According to SevenNet-0 (machine-learned potential), trigonal IrLi2AgH6 (P-3m1) has a formation energy per atom of -0.32 eV atom⁻¹.

At the DFT-LDA level, trigonal Pt2ZrS4Se2 (P3m1) (remark: doubtful: it includes the strain energy of another functional's geometry) shows a formation energy per atom of -0.82 eV atom⁻¹.

At the GGA-PBEsol level, Zn5SnSe4Te2 (Pmm2) shows a formation energy per atom of -0.13 eV atom⁻¹.

At the GGA-PBEsol level, cubic RhCuCs2F6 (Fm-3m) shows a formation energy per atom of -1.95 eV atom⁻¹.